orthorhombic RbB4CN3 (Pccn, No. 56) by r2SCAN → magnetic moment 0.00 μB/atom
orthorhombic AcNiRu (Imma, No. 74) by r2SCAN (remark: the magnetic order is undecided) → magnetic moment 0.05 μB/atom